Computed values

compound & method & remark & relative stability of substitutional Ta (energy above the lowest-energy Ta state there) [eV] & relative stability of the Ta_Cu–V_Cu pair (energy above the most stable Ta state there) [eV] & ΔE of the Ta interstitial or interstitialcy vs. the most stable Ta configuration there [eV] \\
\hline
tantalum grain-boundary diffusion along the CSL Σ5 (310)[001] symmetric tilt boundary in face-centred cubic copper & GGA-PBEsol & the same calculation in r2SCAN missed its lab check & 0.00 & 0.77 & 0.32 \\